DFT results

Crystal	Symmetry	System	Method	Remark	Result	experimental value
LuScN₂	R3̄m	-	DFT-HSE06	-	net magnetic moment 0.0 μB per atom	-
LuZnAsO	P4/nmm	temperature: 300, mass of: Lu, mass: 65.4	Boltzmann equation in r²SCAN, with Lu's mass set to 65.4	-	mean lattice thermal conductivity at 300 K by the Boltzmann equation in r2SCAN, with one element's mass changed 4.70 W/(m K); lattice thermal conductivity in its best direction at 300 K by the Boltzmann equation in r2SCAN, with one element's mass changed 5.67 W/(m K); lattice thermal conductivity in its worst direction at 300 K by the Boltzmann equation in r2SCAN, with one element's mass changed 2.76 W/(m K); ratio of the best direction's lattice thermal conductivity to the worst's at 300 K by the Boltzmann equation in r2SCAN, with one element's mass changed 2.06; mean lattice thermal conductivity with one isotope of each element at 300 K by the Boltzmann equation in r2SCAN, with one element's mass changed 4.72 W/(m K); mean width of the phonons, as a share of their frequency, at 300 K by the Boltzmann equation in r2SCAN, with one element's mass changed 2.99 %	-
Heusler Rh2CuSn	Fm-3m	-	DFT-r2SCAN	-	formation energy -0.4 eV per atom	-
Heusler Pd₂MnAl	Fm3̄m	-	DFT-r2SCAN	-	formation energy -0.7 eV per atom	-
Mn5(AsO4)3Cl	P63/m	-	r²SCAN+U	-	bulk modulus 102 GPa	-
Sr₃Ga₂O₆	I4/mmm	-	ensemble Monte Carlo (on r²SCAN's valleys corrected by HSE06)	-	electron mobility along the field by Monte Carlo 100 cm²/(V s); mean energy of electrons at 20 kV/cm 0.040 eV; mean velocity of electrons over their first 50 nm at 20 kV/cm 0.18 10⁷ cm/s; drift velocity of electrons at 20 kV/cm 0.19 10⁷ cm/s	-
La₃CuSiSe₇	P6₃	-	r²SCAN's bands fitted to HSE06's (with spin-orbit coupling)	-	band gap of the bands used, in HSE06 with spin-orbit coupling 2.15 eV	-
zinc-blende CdS	F-43m	-	DFT-HSE06	-	calculated least direct gap 2.11 eV; calculated band gap with spin-orbit coupling 2.08 eV	band gap = 2.42 eV (sphalerite, 298 K)
NiPtF6	R-3	temperature: 300, mass of: Pt, mass: 95.6	Boltzmann equation in r²SCAN, with Pt's mass set to 95.6	without scattering by spins	mean lattice thermal conductivity at 300 K by the Boltzmann equation in r2SCAN, with one element's mass changed 12.43 W/(m K); lattice thermal conductivity in its best direction at 300 K by the Boltzmann equation in r2SCAN, with one element's mass changed 15.73 W/(m K); lattice thermal conductivity in its worst direction at 300 K by the Boltzmann equation in r2SCAN, with one element's mass changed 10.78 W/(m K); ratio of the best direction's lattice thermal conductivity to the worst's at 300 K by the Boltzmann equation in r2SCAN, with one element's mass changed 1.46; mean lattice thermal conductivity with one isotope of each element at 300 K by the Boltzmann equation in r2SCAN, with one element's mass changed 12.48 W/(m K); lattice thermal conductivity along a at 300 K by the Boltzmann equation in r2SCAN, with one element's mass changed 10.78 W/(m K)	-
Fe₂CoAl	Immm	-	r²SCAN+DMFT at 600 K with a fixed double counting, paramagnetic, with an assumed rate for phonons	-	resistivity at 600 K by DMFT 123.2 μΩ cm; paramagnet's Seebeck coefficient at 600 K by DMFT -5 μV/K	-
NaNbO2	P63/mmc	gap: G0W0, wavelength: 365, period: 100, width: 30, height: 150	Meep, on r²SCAN with the gap of G0W0 from r²SCAN	-	wire-grid extinction ratio at 365 nm 16.5 dB; wire-grid transmittance at 365 nm 73 %	-
Ca₄Bi₂O₉	P3̄c1	-	r²SCAN+rVV10	-	density 5.59 g/cm³; energy above competing phases 14 meV/atom; cohesive energy 4.95 eV/atom	-
Sc₂Os₅B₄	Pbam	gap: HSE06	Meep, on r²SCAN	-	mask's difference in best focus between two pitches 5.4 nm; contrast of the mask's dense lines 94.0 %	-
ZnInGeAs3	Cm	-	r²SCAN+rVV10	only rough, in a semimetal	ratio of the second-greatest to the greatest of the three principal plasma energies 0.62	-
Sc₃As₂S	Immm	-	DFT-r2SCAN	-	spin polarisation of the current, negative for the minority spin 0.00 %; lowest plasma frequency of any direction 3.83 eV; highest plasma frequency of any direction 4.37 eV; resistivity times mean free path 19.8 10⁻¹⁶ Ω m²; resistivity times mean free path, along the best axis 18.1 10⁻¹⁶ Ω m²; resistivity times mean free path, along the worst axis 22.8 10⁻¹⁶ Ω m²	-
La2ZnNiO6	R-3	-	DFT-HSE06	-	calculated band gap 2.1 eV	-
Ba₆Rh₂Au	P3̄1m	-	DFT-r2SCAN	-	volume 44 Å³ per atom	-
NdTbS₃	Pnma	-	DFT-r2SCAN	-	shear modulus 41 GPa; Young's modulus 107 GPa	-
Sr2RuN2	I4/mmm	-	DFT-r2SCAN	-	formation energy -0.6 eV per atom	-
ε-FeO(OH)	-	-	r²SCAN+U	-	formation energy -1.5 eV per atom	FeO(OH) (α, goethite, Pnma): formation enthalpy = -133.6 kcal/mol
BaMg₂UN₄(111) surface	Fmm2	-	DFT-r2SCAN	may be polar	surface energy 0.6 J/m²	-
Al₂SiSe	I4̄2d	-	r²SCANh	-	calculated band gap 1.9 eV	-
Zr₂CdTl	Cmmm	-	DFT-r2SCAN	-	volume 22 Å³ per atom	-
LaSc₃Se₆	P2₁/m	-	DFT-r2SCAN	-	lattice thermal conductivity in its best direction at 300 K by the Boltzmann equation in r2SCAN 2.99 W/(m K); mean lattice thermal conductivity with one isotope of each element at 300 K by the Boltzmann equation in r2SCAN 2.06 W/(m K); share of the heat-carrying phonons' scattering that is by four-phonon collisions at 300 K by the Boltzmann equation in r2SCAN 6.6 %; free path beyond which half of the heat is carried at 300 K by the Boltzmann equation in r2SCAN 13.9 nm; lattice thermal conductivity along a at 300 K by the Boltzmann equation in r2SCAN 1.24 W/(m K); lattice thermal conductivity along b at 300 K by the Boltzmann equation in r2SCAN 2.99 W/(m K)	-
ErBiO₃	R3c	-	DFT-r2SCAN	-	bulk modulus 56 GPa	-
defect chalcopyrite ZnGa₂Te₄	-	-	DFT-HSE06	-	calculated band gap 1.8 eV	band gap = 1.35 eV (defect chalcopyrite, 298 K)
ecandrewsite (ZnTiO₃)	-	-	PBE0	-	calculated band gap 5.6 eV	band gap = 3.1 eV
MnP-type IrSi	-	-	r²SCAN, from the Fermi surface	-	mean plasma frequency 3.83 eV	-
Ta₅GeSi₂	I4/mcm	-	DFT-r2SCAN	-	shear modulus 138 GPa; Young's modulus 344 GPa	-
Sc3Al5O12	Ia-3d	-	r²SCANh	-	calculated band gap 5.5 eV	-
PuRuB₄	Cmmm	-	DFT-r2SCAN	-	largest atomic moment 4.27 μB; magnetisation 0.00 T; size of the spin polarisation at Fermi level 0.00 %; lead of parallel spins over the best other order -46 meV per magnetic atom	-
SrV₄S₈	R3m	-	DFT-HSE06	-	calculated band gap 0.7 eV	-